Calculated properties

Compound	System	Theory	Remark	Result
amorphous In-Zn oxide (In:Zn = 1:2)	In atom (bonded to 5 O; to 6 O without the defect; 2.65 Å from the defect) at an O vacancy holding one H (charge +1; as H on metal; the missing O was bonded to 3 In and 2 Zn; nearest metals Zn at 1.9 Å, In at 2.1 Å, In at 2.5 Å, In at 2.7 Å and Zn at 2.7 Å)	r²SCAN	such values missed their lab check, which had only other elements; a learned potential made the glass	indium-115 quadrupolar coupling C_Q 291 MHz; EFG asymmetry parameter η 0.41
In-Ga-Zn oxide (amorphous, 3:1:1 metal atomic ratio)	In atom (bonded to 6 O at 2.07 to 2.53 Å), defect-free, quenched sample 6	HSE06 on r2SCAN geometries	such values missed their lab check, which had only other elements; a learned potential made the glass	indium-115 quadrupolar coupling C_Q -253 MHz
amorphous indium-zinc oxide (5:1 In:Zn)	In atom (bonded to 6 O; 3.76 Å from the defect) at an O vacancy (charge +2; the missing O was bonded to 3 In; nearest metals In at 2.1 Å, In at 2.1 Å, In at 2.7 Å, Zn at 3.0 Å and In at 3.8 Å)	LAK on r2SCAN geometries	such values missed their lab check, which had only other elements; a learned potential made the glass	indium-115 quadrupolar coupling C_Q 337 MHz
In-Ga-Zn oxide (amorphous, 10:1:1 metal atomic ratio)	In atom (bonded to 5 O at 2.04 to 2.19 Å), defect-free, quenched sample 5	HSE06 on r2SCAN geometries	such values missed their lab check, which had only other elements; a learned potential made the glass	indium-115 quadrupolar coupling C_Q -170 MHz
In-Ga-Zn oxide (amorphous, 2:1:3 metal atomic ratio)	In atom (bonded to 6 O; to 5 O without the defect; 2.94 Å from the defect) at interstitial H (charge -1; as a hydroxyl; nearest metals Zn at 2.5 Å, Ga at 2.7 Å, Zn at 2.7 Å, In at 2.9 Å and In at 2.9 Å)	HSE06 on r2SCAN geometries	such values missed their lab check, which had only other elements; a learned potential made the glass; it may ionize in a larger cell; metals trap two of the electrons, and in HSE06 such forms are almost never as stable as charge +1; includes a lasting rearrangement of the glass; the sign means little, as η is near 1	indium-115 quadrupolar coupling C_Q -99 MHz
amorphous InGaZnO4 generated with a cooling rate of 3 K/ps	In atom (bonded to 6 O at 2.12 to 2.24 Å), defect-free, quenched sample 6	r²SCAN	such values missed their lab check, which had only other elements; a learned potential made the glass; the sign means little, as η is near 1	indium-115 quadrupolar coupling C_Q 87 MHz; EFG asymmetry parameter η 0.92
In-Ga-Zn oxide (amorphous, 5:1:3 metal atomic ratio)	In atom (with a share of the trapped electrons; neighbours O at 2.16, 2.23, 2.24, 2.25 and 2.52 Å; nearest metal Zn at 2.75 Å; 2.0 Å from the defect) at an O vacancy (charge 0; the missing O was bonded to 3 In and 1 Zn; nearest metals Zn at 1.7 Å, In at 2.0 Å, In at 2.2 Å, In at 2.8 Å and Zn at 3.0 Å)	LAK on r2SCAN geometries	such values missed their lab check, which had only other elements; a learned potential made the glass; it may ionize in a larger cell; the sign means little, as η is near 1	indium-115 quadrupolar coupling C_Q -176 MHz; EFG asymmetry parameter η 0.99
amorphous indium-zinc oxide (2:1 In:Zn)	In atom (bonded to 5 O and 1 H; to 4 O without the defect; 1.89 Å from the defect) at an O vacancy holding two H (charge 0; as two H on metals; the missing O was bonded to 2 In and 2 Zn; nearest metals Zn at 2.1 Å, In at 2.3 Å, In at 2.5 Å, In at 3.0 Å and Zn at 3.3 Å)	LAK on r2SCAN geometries	such values missed their lab check, which had only other elements; a learned potential made the glass; includes a lasting rearrangement of the glass	indium-115 quadrupolar coupling C_Q -174 MHz
amorphous indium-gallium oxide (1:5 In:Ga)	In atom (bonded to 5 O; 3.61 Å from the defect) at an O vacancy holding one H (charge -1; as H on metal; the missing O was bonded to 3 Ga; nearest metals Ga at 2.0 Å, Ga at 2.2 Å, Ga at 2.2 Å, Ga at 3.4 Å and In at 3.5 Å)	r²SCAN	such values missed their lab check, which had only other elements; a learned potential made the glass; it may ionize in a larger cell; metals trap two of the electrons, and in HSE06 such forms are almost never as stable as charge +1	indium-115 quadrupolar coupling C_Q -289 MHz; EFG asymmetry parameter η 0.73
In-Ga-Zn oxide (amorphous, 5:1:6 metal atomic ratio)	In atom (bonded to 6 O; 3.61 Å from the defect) at an O vacancy holding one H (charge -1; as H on metal; the missing O was bonded to 1 In and 2 Zn; nearest metals Zn at 1.9 Å, Zn at 2.0 Å, In at 2.4 Å, In at 2.7 Å and Zn at 2.8 Å)	LAK on r2SCAN geometries	such values missed their lab check, which had only other elements; a learned potential made the glass; metals trap two of the electrons, and in HSE06 such forms are almost never as stable as charge +1	indium-115 quadrupolar coupling C_Q -85 MHz
amorphous indium-gallium oxide (2:1 In:Ga)	In atom (bonded to 5 O; to 6 O without the defect; 2.33 Å from the defect) at an O vacancy (charge +2; the missing O was bonded to 1 In and 2 Ga; nearest metals Ga at 2.1 Å, Ga at 2.2 Å, In at 2.3 Å, Ga at 3.2 Å and In at 3.5 Å)	HSE06 on r2SCAN geometries	such values missed their lab check, which had only other elements; a learned potential made the glass	indium-115 quadrupolar coupling C_Q 334 MHz
amorphous indium-gallium oxide (1:1 In:Ga)	In atom (bonded to 5 O; to 6 O without the defect; 3.82 Å from the defect) at an O vacancy holding one H (charge +1; as H on metal; the missing O was bonded to 3 In and 1 Ga; nearest metals In at 2.0 Å, In at 2.1 Å, Ga at 2.4 Å, In at 2.6 Å and In at 3.8 Å)	r²SCAN	such values missed their lab check, which had only other elements; a learned potential made the glass	indium-115 quadrupolar coupling C_Q 351 MHz; EFG asymmetry parameter η 0.61
amorphous In-Ga-Zn oxide (In:Ga:Zn = 4:1:1)	In atom (bonded to 5 O; to 6 O without the defect; 3.63 Å from the defect) at an O vacancy holding one H (charge +1; as H on metal; the missing O was bonded to 3 In; nearest metals In at 2.1 Å, In at 2.2 Å, In at 2.2 Å, In at 3.0 Å and In at 3.5 Å)	HSE06 on r2SCAN geometries	such values missed their lab check, which had only other elements; a learned potential made the glass; the sign means little, as η is near 1	indium-115 quadrupolar coupling C_Q -234 MHz
amorphous In-Ga-Zn oxide (In:Ga:Zn = 1:4:1)	In atom (bonded to 5 O and 1 H; to 6 O without the defect; 2.17 Å from the defect) at an O vacancy holding two H (charge 0; as two H on metals; the missing O was bonded to 1 In, 1 Ga and 2 Zn; nearest metals Zn at 1.9 Å, Zn at 2.0 Å, In at 2.2 Å, Ga at 2.3 Å and Ga at 3.6 Å)	HSE06 on r2SCAN geometries	such values missed their lab check, which had only other elements; a learned potential made the glass; includes a lasting rearrangement of the glass	indium-115 quadrupolar coupling C_Q 357 MHz
In-Ga-Zn oxide (amorphous, 2:3:1 metal atomic ratio)	In atom (bonded to 6 O; 2.77 Å from the defect) at interstitial H (charge -1; as a hydroxyl; nearest metals Ga at 2.5 Å, In at 2.7 Å, In at 2.8 Å, In at 3.0 Å and Ga at 3.0 Å)	HSE06 on r2SCAN geometries	such values missed their lab check, which had only other elements; a learned potential made the glass; it may ionize in a larger cell; metals trap two of the electrons, and in HSE06 such forms are almost never as stable as charge +1	indium-115 quadrupolar coupling C_Q 289 MHz
amorphous In-Ga-Zn oxide (In:Ga:Zn = 3:2:1)	In atom (bonded to 6 O at 2.10 to 2.34 Å), defect-free, quenched sample 4	HSE06 on r2SCAN geometries	such values missed their lab check, which had only other elements; a learned potential made the glass	indium-115 quadrupolar coupling C_Q 191 MHz
In2O3 in the amorphous state	In atom (bonded to 5 O; 3.43 Å from the defect) at interstitial H (charge -1; as H on metal; nearest metals In at 1.9 Å, In at 2.7 Å, In at 2.9 Å, In at 3.1 Å and In at 3.2 Å)	HSE06 on r2SCAN geometries	such values missed their lab check, which had only other elements; a learned potential made the glass; usually not the lowest form at this charge	indium-115 quadrupolar coupling C_Q -169 MHz
amorphous indium-gallium oxide (3:1 In:Ga)	In atom (bonded to 5 O; 3.98 Å from the defect) at interstitial H (charge +1; as a hydroxyl; nearest metals In at 2.5 Å, In at 2.7 Å, In at 2.9 Å, In at 3.0 Å and In at 3.1 Å)	r²SCAN	such values missed their lab check, which had only other elements; a learned potential made the glass; the sign means little, as η is near 1	indium-115 quadrupolar coupling C_Q -181 MHz; EFG asymmetry parameter η 0.96
amorphous indium-gallium oxide (1:2 In:Ga)	In atom (with a share of the trapped electrons; neighbours O at 2.12, 2.14 and 2.16 Å; nearest metal Ga at 2.74 Å; 1.78 Å from the defect) at an O vacancy (charge 0; the missing O was bonded to 2 In and 1 Ga; nearest metals In at 1.8 Å, Ga at 1.8 Å, In at 2.5 Å, Ga at 3.6 Å and Ga at 3.6 Å)	HSE06 on r2SCAN geometries	such values missed their lab check, which had only other elements; a learned potential made the glass	indium-115 quadrupolar coupling C_Q -287 MHz; EFG asymmetry parameter η 0.52
In-Ga-Zn oxide (amorphous, 1:1:2 metal atomic ratio)	In atom (bonded to 5 O at 2.08 to 2.23 Å), defect-free, quenched sample 8	r²SCAN	such values missed their lab check, which had only other elements; a learned potential made the glass	indium-115 quadrupolar coupling C_Q -233 MHz; EFG asymmetry parameter η 0.81
amorphous indium-zinc oxide (1:1 In:Zn)	In atom (bonded to 6 O; 3.61 Å from the defect) at an O vacancy holding one H (charge +1; as H on metal; the missing O was bonded to 2 In and 2 Zn; nearest metals Zn at 1.9 Å, In at 2.1 Å, Zn at 2.6 Å, In at 3.0 Å and In at 3.6 Å)	HSE06 on r2SCAN geometries	such values missed their lab check, which had only other elements; a learned potential made the glass	indium-115 quadrupolar coupling C_Q 146 MHz
In-Ga-Zn oxide (amorphous, 2:1:1 metal atomic ratio)	In atom (bonded to 5 O; 3.80 Å from the defect) at an O vacancy holding one H (charge -1; as H on metal; the missing O was bonded to 2 In and 1 Ga; nearest metals In at 2.0 Å, In at 2.1 Å, Ga at 2.1 Å, Zn at 2.7 Å and Zn at 3.2 Å)	LAK on r2SCAN geometries	such values missed their lab check, which had only other elements; a learned potential made the glass; it may ionize in a larger cell; metals trap two of the electrons, and in HSE06 such forms are almost never as stable as charge +1; the sign means little, as η is near 1	indium-115 quadrupolar coupling C_Q -297 MHz
amorphous indium-zinc oxide (1:3 In:Zn)	In atom (neighbours O at 2.11, 2.15 and 2.26 Å; H at 1.84 and 1.87 Å; nearest metal In at 3.18 Å; 1.74 Å from the defect) at an O vacancy holding two H (charge 0; as two H on metals; the missing O was bonded to 3 In and 1 Zn; nearest metals In at 1.7 Å, Zn at 2.3 Å, In at 2.4 Å, In at 2.7 Å and In at 3.6 Å)	LAK on r2SCAN geometries	such values missed their lab check, which had only other elements; a learned potential made the glass	indium-115 quadrupolar coupling C_Q 235 MHz; EFG asymmetry parameter η 0.63